Calculated properties

Task: estimate the r2SCAN+rVV10 with HSE06 band edges result for the Al2O3 (100) (C2/m)/OsAs2 (010) (Pnnm) heterointerface.
Answer: valence offset (film less substrate) -1.12 eV and conduction offset (film less substrate) 4.26 eV